vacancy-ordered double perovskite Cl$_{6}$K$_{2}$Pd | r²SCAN with spin-orbit coupling | Δ$_{SO}$ (r2SCAN+SOC): 0.069 eV | r2SCAN spin splitting at the valence band maximum: 0.000 meV | valence-band-edge Rashba constant calculated with r²SCAN: 0.00 eV Å | r2SCAN spin splitting at the conduction band minimum: 0.000 meV | r2SCAN Rashba coefficient α$_{R}$ at the CBM: 0.00 eV Å
tetragonal gallium aluminum phosphide GaAlP$_{2}$ (#115) | r²SCAN with spin-orbit coupling | Δ$_{SO}$ (r2SCAN+SOC): 0.070 eV | r2SCAN spin splitting at the valence band maximum: 0.000 meV | valence-band-edge Rashba constant calculated with r²SCAN: 0.01 eV Å | r2SCAN spin splitting at the conduction band minimum: 3 meV | valley splitting at the valence band maximum (r2SCAN): 0.000 meV
cubic lithium silver iodide LiAg$_{3}$I$_{4}$ (#215) | r²SCAN with spin-orbit coupling | Δ$_{SO}$ (r2SCAN+SOC): 0.618 eV | r2SCAN spin splitting at the valence band maximum: 3 meV | r2SCAN spin splitting at the conduction band minimum: 0.000 meV | r2SCAN Rashba coefficient α$_{R}$ at the CBM: 0.00 eV Å | valley splitting at the valence band maximum (r2SCAN): 0.000 meV
half-Heusler BiRhZr | r²SCAN with spin-orbit coupling | Δ$_{SO}$ (r2SCAN+SOC): 0.315 eV | r2SCAN spin splitting at the valence band maximum: 0.000 meV | r2SCAN spin splitting at the conduction band minimum: 43 meV | r2SCAN Rashba coefficient α$_{R}$ at the CBM: 0.37 eV Å | proportion of conduction band edge spin polarization along one axis, r2SCAN meta-GGA: 50 %
Sc$_{2}$Se$_{4}$Zn spinel | r²SCAN with spin-orbit coupling | Δ$_{SO}$ (r2SCAN+SOC): 0.422 eV | r2SCAN spin splitting at the valence band maximum: 0.000 meV | valence-band-edge Rashba constant calculated with r²SCAN: 0.00 eV Å | r2SCAN spin splitting at the conduction band minimum: 0.000 meV | r2SCAN Rashba coefficient α$_{R}$ at the CBM: 0.00 eV Å
tetragonal lithium silver gallium telluride LiAgGa$_{2}$Te$_{4}$ (#82) | r²SCAN with spin-orbit coupling | Δ$_{SO}$ (r2SCAN+SOC): 0.731 eV | r2SCAN spin splitting at the valence band maximum: 5 meV | valence-band-edge Rashba constant calculated with r²SCAN: 0.26 eV Å | proportion of spin along one axis at the top of the valence band (r2SCAN meta-GGA): 50 % | overall single-axis fraction of the VBM spin texture (r2SCAN): 50 %
rhombohedral lithium scandium telluride LiScTe$_{2}$ (#166) | r²SCAN with spin-orbit coupling | Δ$_{SO}$ (r2SCAN+SOC): 0.940 eV | r2SCAN spin splitting at the valence band maximum: 0.000 meV | valence-band-edge Rashba constant calculated with r²SCAN: 0.00 eV Å | r2SCAN spin splitting at the conduction band minimum: 0.000 meV | r2SCAN Rashba coefficient α$_{R}$ at the CBM: 0.00 eV Å
half-Heusler RhSnTa | r²SCAN with spin-orbit coupling | Δ$_{SO}$ (r2SCAN+SOC): 0.075 eV | r2SCAN spin splitting at the valence band maximum: 0.000 meV | valence-band-edge Rashba constant calculated with r²SCAN: 0.00 eV Å | r2SCAN spin splitting at the conduction band minimum: 0.000 meV | r2SCAN Rashba coefficient α$_{R}$ at the CBM: 0.04 eV Å
rhombohedral GaSbTeZn (#160) | r²SCAN with spin-orbit coupling | Δ$_{SO}$ (r2SCAN+SOC): 0.710 eV | r2SCAN spin splitting at the valence band maximum: 0.000 meV | valence-band-edge Rashba constant calculated with r²SCAN: 0.01 eV Å | r2SCAN spin splitting at the conduction band minimum: 10 meV | r2SCAN Rashba coefficient α$_{R}$ at the CBM: 0.87 eV Å
orthorhombic lithium copper selenide Li$_{5}$CuSe$_{3}$ (#44) | r²SCAN with spin-orbit coupling | Δ$_{SO}$ (r2SCAN+SOC): 0.111 eV | r2SCAN spin splitting at the valence band maximum: 1 meV | valence-band-edge Rashba constant calculated with r²SCAN: 0.03 eV Å | r2SCAN spin splitting at the conduction band minimum: 0.000 meV | r2SCAN Rashba coefficient α$_{R}$ at the CBM: 0.02 eV Å
chalcopyrite BeP$_{2}$Si | r²SCAN with spin-orbit coupling | Δ$_{SO}$ (r2SCAN+SOC): 0.058 eV | r2SCAN spin splitting at the valence band maximum: 0.000 meV | r2SCAN spin splitting at the conduction band minimum: 0.000 meV | r2SCAN Rashba coefficient α$_{R}$ at the CBM: 0.01 eV Å | valley splitting at the valence band maximum (r2SCAN): 0.000 meV
orthorhombic calcium cadmium arsenide Ca$_{2}$CdAs$_{2}$ (#36) | r²SCAN with spin-orbit coupling | Δ$_{SO}$ (r2SCAN+SOC): 0.237 eV | r2SCAN spin splitting at the valence band maximum: 1 meV | valence-band-edge Rashba constant calculated with r²SCAN: 0.12 eV Å | proportion of spin along one axis at the top of the valence band (r2SCAN meta-GGA): 72 % | r2SCAN spin splitting at the conduction band minimum: 0.000 meV
monoclinic Al$_{4}$AsP$_{3}$ (#6) | r²SCAN with spin-orbit coupling | Δ$_{SO}$ (r2SCAN+SOC): 0.142 eV | r2SCAN spin splitting at the valence band maximum: 0.000 meV | valence-band-edge Rashba constant calculated with r²SCAN: 0.07 eV Å | proportion of spin along one axis at the top of the valence band (r2SCAN meta-GGA): 89 % | overall single-axis fraction of the VBM spin texture (r2SCAN): 82 %
stannite CuInSe$_{4}$Zn$_{2}$ | r²SCAN with spin-orbit coupling | Δ$_{SO}$ (r2SCAN+SOC): 0.160 eV | r2SCAN spin splitting at the valence band maximum: 1 meV | valence-band-edge Rashba constant calculated with r²SCAN: 0.11 eV Å | r2SCAN spin splitting at the conduction band minimum: 0.000 meV | r2SCAN Rashba coefficient α$_{R}$ at the CBM: 0.03 eV Å
Tl2PtF6 (Fm-3m) | r²SCAN with spin-orbit coupling | Δ$_{SO}$ (r2SCAN+SOC): 0.636 eV | r2SCAN spin splitting at the valence band maximum: 0.000 meV | valence-band-edge Rashba constant calculated with r²SCAN: 0.00 eV Å | r2SCAN spin splitting at the conduction band minimum: 0.000 meV | r2SCAN Rashba coefficient α$_{R}$ at the CBM: 0.00 eV Å
cubic lithium copper iodide LiCu$_{3}$I$_{4}$ (#215) | r²SCAN with spin-orbit coupling | Δ$_{SO}$ (r2SCAN+SOC): 0.419 eV | r2SCAN spin splitting at the valence band maximum: 3 meV | r2SCAN spin splitting at the conduction band minimum: 0.000 meV | r2SCAN Rashba coefficient α$_{R}$ at the CBM: 0.00 eV Å | valley splitting at the valence band maximum (r2SCAN): 0.000 meV